First-principles data

formula & space group & theory & enthalpy of formation [eV atom⁻¹] \\
\hline
Ru$_3$Cu$_2$Ag & P3m1 & DFT (r2SCAN) & 0.27 \\